## a-InGaZnO<sub>4</sub> at a low density of 4.75 g/cm³, O atom (bonded to 2 Ga and 1 Zn at 1.82 to 2.10 Å), quenched sample no. 8, free of defects
LAK on r²SCAN geometries results
remark: such values missed their lab check; a learned potential made the glass
¹⁷O quadrupolar coupling constant C_Q: 4.65 MHz